Calculated properties

* amorphous indium gallium zinc oxide with an atomic ratio of In:Ga:Zn = 1:4:1, O atom (bonded to 1 In and 2 Ga; 1.85 Å from the defect) at an O vacancy (charge +2; the missing O was bonded to 3 Ga; nearest metals Ga at 2.3 Å, Ga at 2.3 Å, Ga at 2.9 Å, Zn at 3.0 Å and Ga at 3.0 Å): HSE06 on r²SCAN geometries (remark: such values missed their lab check; a learned potential made the glass; includes a lasting rearrangement of the glass; the sign means little, as η is near 1) oxygen-17 quadrupolar coupling C_Q 4.73 MHz
* a-GaZnO (Ga:Zn = 2:1), O atom (bonded to 2 Ga and 1 Zn; 3.83 Å from the defect) at interstitial H (charge -1; as H on metal; nearest metals Ga at 1.6 Å, Zn at 1.8 Å, Ga at 2.9 Å, Ga at 3.2 Å and Zn at 3.2 Å): LAK on r²SCAN geometries (remark: such values missed their lab check; a learned potential made the glass; usually not the lowest form at this charge) oxygen-17 quadrupolar coupling C_Q -4.57 MHz
* a-GaZnO (Ga:Zn = 1:1), O atom (bonded to 1 Ga and 3 Zn at 1.91 to 2.02 Å), quenched, defect-free, sample ID 8: HSE06 on r²SCAN geometries (remark: such values missed their lab check; a learned potential made the glass) oxygen-17 quadrupolar coupling C_Q -2.62 MHz
* a-InGaO (In:Ga = 1:2), O atom (bonded to 3 Ga; 3.97 Å from the defect) at an O vacancy holding two H (charge +2; as one H on metal and a hydroxyl; the missing O was bonded to 2 Ga; nearest metals Ga at 1.8 Å, Ga at 2.0 Å, Ga at 2.7 Å, In at 3.3 Å and In at 3.5 Å): LAK on r²SCAN geometries (remark: such values missed their lab check; a learned potential made the glass) oxygen-17 quadrupolar coupling C_Q 5.54 MHz
* a-GaZnO (Ga:Zn = 5:1), O atom (bonded to 3 Ga; 3.76 Å from the defect) at interstitial H (charge +1; as a hydroxyl; nearest metals Ga at 2.4 Å, Ga at 2.5 Å, Ga at 2.5 Å, Zn at 3.0 Å and Ga at 3.1 Å): HSE06 on r²SCAN geometries (remark: such values missed their lab check; a learned potential made the glass) oxygen-17 quadrupolar coupling C_Q 6.43 MHz
* a-GaZnO (Ga:Zn = 1:2), O atom (bonded to 4 Zn; 3.67 Å from the defect) at an O vacancy (charge 0; the missing O was bonded to 4 Zn; nearest metals Zn at 1.4 Å, Zn at 1.4 Å, Zn at 1.7 Å, Zn at 3.1 Å and Zn at 3.4 Å): HSE06 on r²SCAN geometries (remark: such values missed their lab check; a learned potential made the glass) oxygen-17 quadrupolar coupling C_Q 2.41 MHz
* amorphous indium gallium zinc oxide with an atomic ratio of In:Ga:Zn = 2:1:3, O atom (neighbours Ga at 1.86 Å (which has 4 O), Zn at 2.00 Å (4 O), In at 2.17 Å (6 O), In at 2.57 Å (4 O); 3.58 Å from the defect) at an O vacancy holding one H (charge -1; as H on metal; the missing O was bonded to 1 In and 2 Zn; nearest metals Zn at 1.2 Å, In at 1.8 Å, Zn at 2.0 Å, Zn at 3.2 Å and Zn at 3.3 Å): HSE06 on r²SCAN geometries (remark: such values missed their lab check; a learned potential made the glass; it may ionize in a larger cell; metals trap two of the electrons, and in HSE06 such forms are almost never as stable as charge +1) oxygen-17 quadrupolar coupling C_Q 2.32 MHz, quadrupolar asymmetry 0.35
* amorphous In-Ga oxide (In:Ga = 1:5), O atom (bonded to 3 Ga; 2.64 Å from the defect) at an O vacancy with two H 3.9 and 4.1 Å away (charge 0; as two H on metals; the missing O was bonded to 3 Ga; the metals nearest to the vacant site are Ga at 2.1 Å, Ga at 2.1 Å, Ga at 2.8 Å, Ga at 2.9 Å and Ga at 2.9 Å): HSE06 on r²SCAN geometries (remark: such values missed their lab check; a learned potential made the glass; includes a lasting rearrangement of the glass) oxygen-17 quadrupolar coupling C_Q 4.83 MHz
* amorphous indium gallium zinc oxide with an atomic ratio of In:Ga:Zn = 1:3:6, O atom (bonded to 4 Zn; 3.26 Å from the defect) at an O vacancy holding two H (charge +2; as one H on metal and a hydroxyl; the missing O was bonded to 4 Zn; nearest metals Zn at 1.8 Å, Zn at 2.1 Å, Zn at 2.7 Å, Zn at 2.9 Å and Ga at 3.5 Å): HSE06 on r²SCAN geometries (remark: such values missed their lab check; a learned potential made the glass) oxygen-17 quadrupolar coupling C_Q 1.81 MHz
* amorphous indium gallium zinc oxide with an atomic ratio of In:Ga:Zn = 2:3:1, O atom (bonded to 1 In and 2 Ga at 1.83 to 2.10 Å), quenched, defect-free, sample ID 4: r2SCAN meta-GGA (remark: such values missed their lab check; a learned potential made the glass) oxygen-17 quadrupolar coupling C_Q 5.60 MHz, quadrupolar asymmetry 0.56
* amorphous indium gallium zinc oxide with an atomic ratio of In:Ga:Zn = 3:2:1, O atom (bonded to 1 In, 1 Ga and 1 Zn at 1.83 to 2.15 Å) (the higher in coupling of 2 such), quenched, defect-free, sample ID 7: r2SCAN meta-GGA (remark: such values missed their lab check; a learned potential made the glass) oxygen-17 quadrupolar coupling C_Q 5.89 MHz, quadrupolar asymmetry 0.40
* amorphous In-Zn oxide (In:Zn = 1:2), O atom (bonded to 1 In and 3 Zn; 3.33 Å from the defect) at an O vacancy (charge +2; the missing O was bonded to 2 In and 2 Zn; nearest metals Zn at 2.2 Å, In at 2.5 Å, Zn at 2.6 Å, In at 2.6 Å and Zn at 3.3 Å): HSE06 on r²SCAN geometries (remark: such values missed their lab check; a learned potential made the glass) oxygen-17 quadrupolar coupling C_Q -2.14 MHz
* amorphous In-Zn oxide (In:Zn = 2:1), O atom (bonded to 3 In and 1 Zn; 2.95 Å from the defect) at an O vacancy (charge 0; the missing O was bonded to 3 In and 1 Zn; nearest metals In at 1.6 Å, In at 2.1 Å, In at 2.4 Å, Zn at 2.7 Å and In at 3.7 Å): LAK on r²SCAN geometries (remark: such values missed their lab check; a learned potential made the glass; it may ionize in a larger cell) oxygen-17 quadrupolar coupling C_Q -1.24 MHz
* a-InGaO (In:Ga = 2:1), O atom (bonded to 2 In and 1 Ga; to 3 In and 1 Ga without the defect; 3.43 Å from the defect) at interstitial H (charge +1; as a hydroxyl; nearest metals In at 2.3 Å, In at 2.5 Å, In at 2.8 Å, In at 2.8 Å and In at 2.8 Å): LAK on r²SCAN geometries (remark: such values missed their lab check; a learned potential made the glass) oxygen-17 quadrupolar coupling C_Q 4.69 MHz
* amorphous InGaZnO4, O atom (bonded to 2 Ga and 2 Zn; 3.93 Å from the defect) at interstitial H (charge +1; as a hydroxyl; nearest metals In at 2.5 Å, Zn at 2.5 Å, Zn at 2.5 Å, Ga at 2.8 Å and Zn at 3.1 Å): r2SCAN meta-GGA (remark: such values missed their lab check; a learned potential made the glass) oxygen-17 quadrupolar coupling C_Q 3.99 MHz, quadrupolar asymmetry 0.38
* amorphous In2O3, O atom (bonded to 4 In; 2.64 Å from the defect) at interstitial H (charge +1; as a hydroxyl; nearest metals In at 2.6 Å, In at 2.6 Å, In at 2.6 Å, In at 2.7 Å and In at 2.8 Å): LAK on r²SCAN geometries (remark: such values missed their lab check; a learned potential made the glass; the sign means little, as η is near 1) oxygen-17 quadrupolar coupling C_Q -1.94 MHz